First-principles data

compound; space group; case; functional; heat of solution of Pt [eV]; heat of solution of Pt at saturation [eV]; change of volume by one atom of Pt [Å³]
FeIr₄; I4/m; Pt in dilute solid solution; r²SCAN; 0.01; 0.32; 1.1
Hf5ZrN6; C2/m; dilute Pt solute; r²SCAN; 2.40; 3.24; 5.6